We ran rev-vdW-DF2 on Co(CH₂CHCH₂)* + H* -> Co* + CH₃CHCH₂* on CoSi(100) (Co/Si termination) (remark: this method puts whole depositions too far uphill) and found that its ΔE_r (each adsorbed species calculated separately) is 0.48 eV.
We ran rev-vdW-DF2//r²SCAN+rVV10 on the reaction BCl3(g) → BCl2* + Cl* (dissociative adsorption) at neighbouring atoms of two dimers in one row (bare Si and bare Si) on otherwise H-saturated Si(001)(2×1) (surface supercell of 2.36 nm²) (remark: not checked against measurements) and found that its product energy referenced to the separated reactants is -2.55 eV.
We ran optB88-vdW//r²SCAN+rVV10 on the reaction HfCp2Me2 → Hf(C5H5)2Me* + Me* (HfCp2Me2 = bis(cyclopentadienyl)dimethylhafnium) at a full inhibitor layer of (dimethylamino)trimethylsilane (bound by SiMe3(NMe2) → SiC5H14N* + ½ H2; 2.0 per nm²), less one molecule per cell, on clean (110) facet of W (supercell area of 1.48 nm²) (remark: not checked against measurements) and found that its reaction energy to the adsorbed products, relative to the separated reactants is -1.64 eV.
When the reaction Zn(C2H5)2(g) → ZnC2H5* + C2H5* (dissociative adsorption; ZnC2H5 goes to the N atom and C2H5 to the Ga atom) at two top atoms that surface each other across a trough (bare Ga and bare N) on clean GaN (10-10) (surface supercell of 1.32 nm²) is calculated with ωB97M-V//r²SCAN+rVV10 (remark: not checked against measurements), the product energy referenced to the separated reactants is -2.29 eV.
When the reaction C4H9S* + H2 → BuSH + H* at a full inhibitor layer of butanethiol (bound by BuSH + OH* → C4H9S* + H2O; 5.6 per nm²) on Cu₂O(100) with 5.6×10¹⁴ cm⁻² bridging OH (copper native oxide model) (supercell area of 1.43 nm²) is calculated with optB88-vdW//r²SCAN+rVV10 (remark: r2SCAN+rVV10 missed its lab check on layers' densities and losses), the reaction energy to the adsorbed products, relative to the separated reactants is 1.24 eV, the reaction energy from the separated reactants to the separated products is 1.64 eV and the ΔE_des (gaseous product) is 0.40 eV.
When the reaction SiH2OCH(CH2N(CH3)2)(CH3)* → dmap* + SiH2* on Ni/Si-terminated NiSi(010) (axes b < a < c) (dmap: 1-dimethylamino-2-propoxide) is calculated with RPBE//rev-vdW-DF2 (remark: not checked against measurements), the ΔE_r (each adsorbed species calculated separately) is -0.84 eV.
We ran r²SCAN+rVV10//rev-vdW-DF2 on SiCl₃OC(CH₃)(CHC(CH₃)(O))* → acac* + SiCl₃* on the Ru/Si-terminated (110) surface of CsCl-type RuSi (acac: acetylacetonate) (remark: not checked against measurements; a lower, chelated state may have been missed) and found that its ΔE_r (each adsorbed species calculated separately) is -0.70 eV.
We ran optB88-vdW//rev-vdW-DF2 on the reaction CHNC(CH3)NC* → CH3C(N)NC* + CH* on Ir(111) (remark: not checked against measurements) and found that its ΔE_r (each adsorbed species calculated separately) is 0.11 eV.
When the reaction O-H* + Mo(MeCp)(CO)2(NO) → O-Mo(CO)2(NO)* + MeCpH (Mo(MeCp)(CO)2(NO) = dicarbonyl(methylcyclopentadienyl)(nitrosyl)molybdenum) at a full inhibitor layer of (dimethylamino)trimethylsilane (bound by SiMe3(NMe2) + H* → SiC3H9* + C2H7N; 2.7 per nm²), less one molecule per cell, on amorphous Al₂O₃ surface with an OH density of 7.2 nm⁻² (supercell area of 1.11 nm²) is calculated with ωB97M-V//r²SCAN+rVV10 (remark: not checked against measurements; one patch of a glass that a learned potential made; the slab has a lower form), the reaction energy to the adsorbed products, relative to the separated reactants is 0.55 eV and the reaction energy from the separated reactants to the separated products is 1.29 eV.
We ran optB88-vdW//rev-vdW-DF2 on the conversion of Al(CH₃CH(CH₂)CH₃)2 and TaCl₅ into Al(CH₃CH(CH₂)CH₃)2Cl and TaCl₄ (all adsorbed) on the aluminum-terminated (110) face of Al₃Ta (remark: this method puts whole depositions too far uphill; a pose with a barely broken bond is lower; the program warned about an electronic state) and found that its ΔE_r (each adsorbed species calculated separately) is -1.29 eV.
We ran RPBE//rev-vdW-DF2 on dissociation of adsorbed Hf(NH) into Hf* and NH* on Hf/N-terminated HfN(100) (remark: this method puts whole depositions too far uphill; the program warned about an electronic state) and found that its ΔE_r (each adsorbed species calculated separately) is 1.91 eV.
We ran r²SCAN+rVV10//rev-vdW-DF2 on the elementary step HCO* → CO* + H* on the Si-terminated (011) surface of PtSi (axes b < a < c) (remark: not checked against measurements) and found that its ΔE_r (each adsorbed species calculated separately) is -0.04 eV.
We ran rev-vdW-DF2 on the reaction Al(EtCp)(CH3)* → Al(CH3)* + (EtCp)* on Al/Ir-terminated IrAl(110) (remark: this method puts whole depositions too far uphill) and found that its ΔE_r (each adsorbed species calculated separately) is 0.03 eV.
We ran RPBE//rev-vdW-DF2 on the transfer of one CH₃CH(CH₂)CH₃ ligand from adsorbed Al(CH₃CH(CH₂)CH₃)2 to the Al/Ni-terminated NiAl(110) surface to leave adsorbed Al(CH₃CH(CH₂)CH₃) (remark: this method puts whole depositions too far uphill) and found that its ΔE_r (each adsorbed species calculated separately) is 0.24 eV.
When the reaction NH₃(a) → NH₂(a) + H(a) on δ-Ni₂Si(100), Ni termination, b < a < c axis convention is calculated with r²SCAN+rVV10//rev-vdW-DF2 (remark: not checked against measurements), the ΔE_r (each adsorbed species calculated separately) is 0.10 eV.
We ran rev-vdW-DF2//r²SCAN+rVV10 on the reaction O-[C4H12NSi]* + Ti(NMe2)4 → O-Ti(NMe2)3* + [C4H12NSi]NMe2 (Ti(NMe2)4 = tetrakis(dimethylamido)titanium) at a full inhibitor layer of bis(dimethylamino)dimethylsilane (bound by SiMe2(NMe2)2 + H* → SiC4H12N* + C2H7N; 2.1 per nm²) on amorphous SiO2 with 4.1 OH per nm² (1.45 nm² cell) (remark: not checked against measurements; one patch of a glass that a learned potential made; the slab has a lower form) and found that its reaction energy to the adsorbed products, relative to the separated reactants is 0.80 eV and its reaction energy from the separated reactants to the separated products is -0.18 eV.